gas-phase dissociative electron attachment e⁻ + tBu-amd → (CH3)3CNCNC(CH3)3⁻ (as loosely held pieces) + CH3, parent molecule: the neutral radical of the N,N'-di-tert-butylacetamidinato ligand
functional: PBE0-D3(BJ)//ωB97X-D3(BJ)
remark: not checked against measurements
thermochemical threshold energy at 0 K: 0.96 eV

amorphous Ga-Zn oxide (Ga:Zn = 5:1), O atom (bonded to 3 Ga; 2.50 Å from the defect) at interstitial H (charge -1; as H on metal; nearest metals Ga at 1.5 Å, Ga at 1.8 Å, Ga at 3.0 Å, Ga at 3.1 Å and Ga at 3.2 Å)
functional: HSE06 on r2SCAN geometries
remark: such values missed their lab check; a learned potential made the glass; usually not the lowest form at this charge; the sign means little, as η is near 1
quadrupole coupling C_Q of ¹⁷O: 4.19 MHz